Simulation summary

Within ωB97M-V/SMD//B3LYP-D4 with no outer waters, the water-solvated [MoO(C₂H₃O₂)(OH)₂(H₂O)₂] complex (distorted octahedral, doublet, ligand bound by 1 carboxyl O; ligand, in any protonation state: acetate) is found to have a Wiberg bond index (WBI) for Mo–O(carboxyl) of 0.45, a Wiberg bond index for Mo–O(oxido) of 1.86, a lowest Mo–OH WBI of 0.73, a Mo–OH Wiberg bond order (highest value) of 0.83, a minimum Mo–water Wiberg bond order of 0.17 and a maximum molybdenum–water bond order (Wiberg) of 0.27.